DFT results

Task: estimate the DFT-HSE06 result for a N atom occupying a S lattice site (next to 4 Cd) in ordered Cd$_{0.8}$Zn$_{0.2}$S (space group I$\bar{4}$, #82) (doped with 6.67% nitrogen).
Answer: computed widest DOS gap near the Fermi level E$_{F}$ 2.010 eV and computed occupied-unoccupied gap 0.000 eV

Q: What does DFT-HSE06 give for Ga substituting for Mg in MgHg2Te3 (space group Imm2) (1 in 5)?
A: The computed widest DOS gap near the Fermi level E$_{F}$ is 0.666 eV and the computed occupied-unoccupied gap is 0.000 eV.

Task: estimate the HLE17 result for a neutral Cd vacancy (next to 2 Se and 2 Te) in Cd$_{8}$SSe$_{2}$Te$_{5}$ (space group Pmm2, #25) (32-atom simulation cell) (remark: doubtful: the moment doesn't fit the electron count, so bands are partly filled on this k-mesh).
Answer: computed widest DOS gap near the Fermi level E$_{F}$ 1.001 eV and computed occupied-unoccupied gap 0.000 eV

Task: estimate the SOGGA11 result for a Rb atom occupying a Ba lattice site (site 3 of 3) in Ba$_{4}$Ta$_{2}$O$_{9}$ (barium tantalum oxide) (space group P6$_{3}$/m, #176) (substituted fraction x = 1/8).
Answer: computed widest DOS gap near the Fermi level E$_{F}$ 4.473 eV and computed occupied-unoccupied gap 0.032 eV